compound & symmetry & system & theory & result \\
\hline
Ti6IrCo & I4/mmm & +2.25% shear strain between [110] and [001] & PBEsol & mean distance to the nearest neighbour 2.633 Å; shortest distance from Ti to its first shell of neighbours 2.589 Å; longest distance from Ti to its first shell of neighbours 3.323 Å \\
Zr₂FeIr & P4/mmm & spins up-up-down & PBEsol & mean distance to the nearest neighbour 2.784 Å \\
Pd₅SnTe₂ & I4/mmm & +2% biaxial strain in the (001) plane, other dimensions held & r2SCAN+D3(BJ) & mean distance to the nearest neighbour 2.687 Å; shortest distance from Sn to its first shell of neighbours 2.810 Å; longest distance from Sn to its first shell of neighbours 2.894 Å \\
Ti₂VSnSe₈ & P3m1 & on the lattice of W2VSnSe8 & rev-vdW-DF2 & mean distance to the nearest neighbour 2.568 Å; mean distance from the Ti site to its 6 nearest neighbours 2.551 Å \\
InSiO₃ & P3̄1m & on the lattice of InGeO3 & r2SCAN & mean distance to the nearest neighbour 1.790 Å; mean distance from the Si site to its 3 nearest neighbours 1.683 Å \\
ordered HfS₁.₅Te₀.₅ & P3m1 & on the lattice of Pt2S3Te & r2SCAN+D3(BJ) & mean distance to the nearest neighbour 2.537 Å; mean distance from the Hf site to its 6 nearest neighbours 2.566 Å \\
Au2SiSTe2 & Fmm2 & on the lattice of In2SiSTe2 & PBEsol & mean distance to the nearest neighbour 2.536 Å; mean distance from the Au site to its first shell of neighbours 2.868 Å \\
Rb₈AgAuBr₆ & Immm & on the lattice of Cs8AgAuBr6 & HSE06 & mean distance to the nearest neighbour 3.671 Å; mean distance from the Rb site to its 6 nearest neighbours 3.710 Å \\
Mo₂Co₃Al & Cmmm & on the lattice of Ti2Co3Al & r2SCAN & mean distance to the nearest neighbour 2.457 Å; mean distance from the Mo site to its 8 nearest neighbours 2.611 Å \\
Nb₆IrCo & I4/mmm & on the lattice of V6IrCo & PBEsol & mean distance to the nearest neighbour 2.535 Å; mean distance from the Nb site to its first shell of neighbours 2.676 Å \\
Ge₃Bi₂Te₆ & R3̄m & +1.8% shear strain between [1-100] and [0001] & r2SCAN+rVV10 & mean distance to the nearest neighbour 2.996 Å; shortest distance from Te to its first shell of neighbours 2.964 Å; longest distance from Te to its first shell of neighbours 3.272 Å \\
MnFe5Al6 & P4/mmm & +3.38% shear strain between [110] and [001] & PBEsol & mean distance to the nearest neighbour 2.434 Å; shortest distance from Al to its first shell of neighbours 2.412 Å; longest distance from Al to its first shell of neighbours 2.856 Å \\
Sc4PdPt3 & R-3m & on the lattice of Sc4PdNi3 & r2SCAN & mean distance to the nearest neighbour 2.756 Å; mean distance from the Pt site to its first shell of neighbours 2.906 Å \\
B2 ErZn & Pm3̄m & on the lattice of YZn & PBEsol & mean distance to the nearest neighbour 3.050 Å; mean distance from the Er site to its 8 nearest neighbours 3.050 Å \\
Co₄Pd₃Ni₃ & P3m1 & +2% uniaxial strain along [11-20], other dimensions held & PBEsol & mean distance to the nearest neighbour 2.478 Å; shortest distance from Co to its first shell of neighbours 2.409 Å; longest distance from Co to its first shell of neighbours 2.633 Å \\
CaPb₂Se₃ & I4/mmm & on the lattice of CaPb2S3 & HSE06 & mean distance to the nearest neighbour 2.907 Å; mean distance from the Se site to its 6 nearest neighbours 2.947 Å \\
As2Sb2STe5 & - & sheet & PBEsol & mean distance to the nearest neighbour 2.796 Å; height between the outermost atoms 7.115 Å; lattice constant a 4.039 Å; lattice constant b 6.997 Å; mean distance from the As site to its 6 nearest neighbours 2.851 Å \\
PdNi₂Zn & P4/mmm & on the lattice of PdNi2Al & PBEsol & mean distance to the nearest neighbour 2.556 Å; mean distance from the Zn site to its 12 nearest neighbours 2.575 Å \\
ordered Sn₀.₅Ge₂Si₀.₅N₄ & Pm & +1.8% shear strain between [100] and [010] & r2SCAN & mean distance to the nearest neighbour 1.817 Å; shortest distance from Sn to its first shell of neighbours 1.947 Å; longest distance from Sn to its first shell of neighbours 2.012 Å \\
Cu₄P₂O₉ & Pnma & on the lattice of Ni4P2O9 & r2SCAN & mean distance to the nearest neighbour 1.662 Å; mean distance from the Cu site to its 5 nearest neighbours 2.048 Å \\
Ag₈SbP₂ & C2/m & on the lattice of Pd8SbP2 & r2SCAN & mean distance to the nearest neighbour 2.433 Å; mean distance from the Ag site to its 2 nearest neighbours 2.458 Å \\
Cd3Hg2ZnTe6 & Cm & +3% biaxial strain in the (001) plane, other dimensions held & r2SCAN & mean distance to the nearest neighbour 2.825 Å; shortest distance from Zn to its first shell of neighbours 2.708 Å; longest distance from Zn to its first shell of neighbours 2.785 Å \\
L10 NiFe & P4/mmm & +4.5% shear strain between [001] and [110] & PBEsol & mean distance to the nearest neighbour 2.427 Å; shortest distance from Ni to its first shell of neighbours 2.427 Å; longest distance from Ni to its first shell of neighbours 2.539 Å \\
Ca5Pt4 & C2/m & +2.25% biaxial strain in the (001) plane, other dimensions held & r2SCAN & mean distance to the nearest neighbour 2.864 Å; shortest distance from Ca to its first shell of neighbours 2.880 Å; longest distance from Ca to its first shell of neighbours 3.309 Å \\
SrZrTi₂O₇ & C2 & on the lattice of CaZrTi2O7 & HSE06 & mean distance to the nearest neighbour 1.872 Å; mean distance from the Sr site to its 6 nearest neighbours 2.409 Å \\
Ta₂Ir₅RuGe₄ & I4/mmm & on the lattice of Ta2Ir5RuSi4 & r2SCAN & mean distance to the nearest neighbour 2.579 Å; mean distance from the Ge site to its 13 nearest neighbours 2.697 Å \\
ScSi₂ & Cmcm & +3% shear strain between [010] and [100] & r2SCAN & mean distance to the nearest neighbour 2.562 Å; shortest distance from Sc to its first shell of neighbours 2.720 Å; longest distance from Sc to its first shell of neighbours 2.969 Å \\
Sm₄SbSe₃ & I4/mmm & -3% biaxial strain in the (001) plane, other dimensions held & PBEsol & mean distance to the nearest neighbour 2.943 Å; shortest distance from Se to its first shell of neighbours 2.942 Å; longest distance from Se to its first shell of neighbours 3.025 Å \\
LaAlP₂O₆ & R3̄m & on the lattice of LaAlB2O6 & PBEsol & mean distance to the nearest neighbour 1.722 Å; mean distance from the P site to its 3 nearest neighbours 1.574 Å \\
Ni₂Pd₄Au₃In₃ & P3m1 & on the lattice of Ni2Pd4Cu3In3 & r2SCAN & mean distance to the nearest neighbour 2.592 Å; mean distance from the Au site to its first shell of neighbours 2.821 Å \\
ordered In₀.₈₇₅Ga₀.₁₂₅Te₀.₃₇₅Se₀.₆₂₅ & P3m1 & +3% biaxial strain in the (0001) plane, other dimensions held & HSE06+D3 & mean distance to the nearest neighbour 2.722 Å; shortest distance from Ga to its first shell of neighbours 2.619 Å; longest distance from Ga to its first shell of neighbours 2.645 Å \\
TaPt₂Se₃Te₃ & P3m1 & on the lattice of VPt2Se3Te3 & r2SCAN+D3(BJ) & mean distance to the nearest neighbour 2.617 Å; mean distance from the Ta site to its 6 nearest neighbours 2.727 Å \\